compound & symmetry & case & functional & volume [Å^3/atom] \\
\hline
Ru$_3$Te$_5$Se & Cm & - & DFT (r2SCAN) & 23.2 \\
Pb5C4Ge & R3m & - & DFT (LDA) & 19.2 \\
ScGaAl2P4 & P4/mmm & +3% biaxial strain in the (001) plane & DFT (r2SCAN) & 17.7 \\
Sb4Se3SI4 & Pm & - & PBE+D3(BJ) & 30.3 \\
zinc-blende SiGe & F-43m & +1.6% biaxial strain in the (001) plane & optB88-vdW & 22.6 \\
GeSi$_5$N$_8$ & Pm & -1% uniaxial strain parallel to [010] & GFN1-xTB (tight binding) & 11.5 \\
Ga$_3$AlP$_3$As & Cm & +1.5% biaxial strain parallel to (001) & DFT (LDA) & 20.7 \\
Mg$_3$ZnO$_4$ & P$\bar{4}$3m & - & PET-OMat-S (machine-learned potential) & 12.3 \\
CuAlTe2 & P3m1 & -1% biaxial strain in the (0001) plane & AM05 & 26.9 \\
Ni$_3$AuSi$_6$ & R$\bar{3}$m & - & DFT (PBE) & 14.0 \\
Sn$_2$GeSi & C2/m & - & LAK & 29.4 \\
Th$_3$Al$_2$ & P4/mbm & +3% biaxial strain parallel to (001) & PET-MAD-S 1.6 (machine-learned potential) & 27.8 \\